Simulation summary

Within DFT (PBEsol), Cl substituting for Al in Al3Ni5 (space group Cmmm, No. 65) (Al on Wyckoff site 4j, axes chosen so that a < b) (remark: not checked against measurements) is found to have a relative formation energy of Cl (most stable site = 0) under extreme Ni-rich conditions, at which a native defect forms at no energy cost of 0.07 eV, a relative formation energy of Cl (most stable site = 0) under extreme Al-rich conditions, at which a native defect forms at no energy cost of 0.43 eV and a formation energy relative to the most stable Cl site, at the midpoint of the chemical potential range of 0.07 eV. Interstitial Cl in TiSi2 (space group Fddd) (with a the shortest axis and c the longest) was studied in r2SCAN meta-GGA (remark: not checked against measurements; a host atom left its site as it relaxed), where its relative formation energy of Cl (most stable site = 0) under extreme Ti-rich conditions, at which a native defect forms at no energy cost equals 4.05 eV, its relative formation energy of Cl (most stable site = 0) under extreme Si-rich conditions, at which a native defect forms at no energy cost equals 2.44 eV and its formation energy relative to the most stable Cl site, at the midpoint of the chemical potential range equals 3.14 eV. Within RPBE, Cl substituting for Al in VAl3 (space group I4/mmm, No. 139) (Al site (2b) in the TiAl3-type structure) (remark: not checked against measurements; it's magnetic in only some functionals) is found to have a relative formation energy of Cl (most stable site = 0) under extreme Al-rich conditions, at which a native defect forms at no energy cost of 2.16 eV, a relative formation energy of Cl (most stable site = 0) under extreme V-rich conditions, at which a native defect forms at no energy cost of 0.00 eV and a formation energy relative to the most stable Cl site, at the midpoint of the chemical potential range of 0.77 eV. Within r2SCAN meta-GGA, off-center Cl on Nb's site in Nb (space group Im-3m) (remark: not checked against measurements) is found to have a ΔEf relative to the most stable Cl site of 0.36 eV. Cl on Si's site in Hf2Si (space group I4/mcm) was studied in DFT (PBEsol) (remark: not checked against measurements), where its relative formation energy of Cl (most stable site = 0) under extreme Hf-rich conditions, at which a native defect forms at no energy cost equals 0.00 eV, its relative formation energy of Cl (most stable site = 0) under extreme Si-rich conditions, at which a native defect forms at no energy cost equals 0.83 eV and its formation energy relative to the most stable Cl site, at the midpoint of the chemical potential range equals 0.00 eV. The Cl interstitial in LiAl3 (space group Pm-3m, No. 221) was studied in RPBE (remark: not checked against measurements; a host atom left its site as it relaxed), where its relative formation energy of Cl (most stable site = 0) under extreme Al-rich conditions, at which a native defect forms at no energy cost equals 1.34 eV, its relative formation energy of Cl (most stable site = 0) under extreme Li-rich conditions, at which a native defect forms at no energy cost equals 1.45 eV and its formation energy relative to the most stable Cl site, at the midpoint of the chemical potential range equals 1.39 eV. Within r2SCAN meta-GGA, off-center Cl on Al's site in Al3Pt2 (space group P-3m1, No. 164) (Al 1a site) (remark: not checked against measurements) is found to have a relative formation energy of Cl (most stable site = 0) under extreme Pt-rich conditions, at which a native defect forms at no energy cost of 0.36 eV, a relative formation energy of Cl (most stable site = 0) under extreme Al-rich conditions, at which a native defect forms at no energy cost of 4.13 eV and a formation energy relative to the most stable Cl site, at the midpoint of the chemical potential range of 1.96 eV. Within DFT (PBEsol), Cl substituting for Si in W5Si3 (space group I4/mcm, No. 140) (Si-8h site) (remark: not checked against measurements) is found to have a relative formation energy of Cl (most stable site = 0) under extreme W-rich conditions, at which a native defect forms at no energy cost of 0.00 eV, a relative formation energy of Cl (most stable site = 0) under extreme Si-rich conditions, at which a native defect forms at no energy cost of 1.81 eV and a formation energy relative to the most stable Cl site, at the midpoint of the chemical potential range of 0.77 eV. Within DFT (PBEsol), a substitutional Cl atom in W (space group Im-3m, No. 229) (remark: not checked against measurements) is found to have a ΔEf relative to the most stable Cl site of 0.00 eV. Within DFT (PBEsol), the Cl interstitial in Rh2Si (space group Pnma, No. 62) (remark: not checked against measurements; a host atom left its site as it relaxed) is found to have a relative formation energy of Cl (most stable site = 0) under extreme Rh-rich conditions, at which a native defect forms at no energy cost of 3.96 eV, a relative formation energy of Cl (most stable site = 0) under extreme Si-rich conditions, at which a native defect forms at no energy cost of 3.15 eV and a formation energy relative to the most stable Cl site, at the midpoint of the chemical potential range of 2.58 eV. Off-center Cl on Al's site in ScAl2 (space group Fd-3m, No. 227) was studied in RPBE (remark: not checked against measurements), where its relative formation energy of Cl (most stable site = 0) under extreme Al-rich conditions, at which a native defect forms at no energy cost equals 1.17 eV, its relative formation energy of Cl (most stable site = 0) under extreme Sc-rich conditions, at which a native defect forms at no energy cost equals 0.00 eV and its formation energy relative to the most stable Cl site, at the midpoint of the chemical potential range equals 0.00 eV. Cl substituting for Zr in ZrAl3 (space group Pm-3m, No. 221) was studied in DFT (PBEsol) (remark: not checked against measurements), where its relative formation energy of Cl (most stable site = 0) under extreme Al-rich conditions, at which a native defect forms at no energy cost equals 0.00 eV, its relative formation energy of Cl (most stable site = 0) under extreme Zr-rich conditions, at which a native defect forms at no energy cost equals 0.21 eV and its formation energy relative to the most stable Cl site, at the midpoint of the chemical potential range equals 0.00 eV. The Cl interstitial in Al3Os2 (space group I4/mmm, No. 139) was studied in DFT (PBEsol) (remark: not checked against measurements), where its relative formation energy of Cl (most stable site = 0) under extreme Os-rich conditions, at which a native defect forms at no energy cost equals 2.56 eV, its relative formation energy of Cl (most stable site = 0) under extreme Al-rich conditions, at which a native defect forms at no energy cost equals 2.17 eV and its formation energy relative to the most stable Cl site, at the midpoint of the chemical potential range equals 2.02 eV. Within RPBE, the Cl interstitial in WSi2 (space group I4/mmm, No. 139) (remark: not checked against measurements; may not be converged with the cell's size) is found to have a relative formation energy of Cl (most stable site = 0) under extreme W-rich conditions, at which a native defect forms at no energy cost of 5.88 eV, a relative formation energy of Cl (most stable site = 0) under extreme Si-rich conditions, at which a native defect forms at no energy cost of 5.43 eV and a formation energy relative to the most stable Cl site, at the midpoint of the chemical potential range of 4.66 eV. Within DFT (PBEsol), Cl substituting for Al in NbAl3 (space group I4/mmm, No. 139) (Al sublattice 4d, Strukturbericht D0_22) (remark: not checked against measurements) is found to have a relative formation energy of Cl (most stable site = 0) under extreme Al-rich conditions, at which a native defect forms at no energy cost of 2.94 eV, a relative formation energy of Cl (most stable site = 0) under extreme Nb-rich conditions, at which a native defect forms at no energy cost of 0.00 eV and a formation energy relative to the most stable Cl site, at the midpoint of the chemical potential range of 0.90 eV. Cl substituting for Si in Ti5Si3 (space group P6_3/mcm, No. 193) was studied in DFT (PBEsol) (remark: not checked against measurements), where its relative formation energy of Cl (most stable site = 0) under extreme Ti-rich conditions, at which a native defect forms at no energy cost equals 0.42 eV, its relative formation energy of Cl (most stable site = 0) under extreme Si-rich conditions, at which a native defect forms at no energy cost equals 2.78 eV and its formation energy relative to the most stable Cl site, at the midpoint of the chemical potential range equals 1.60 eV.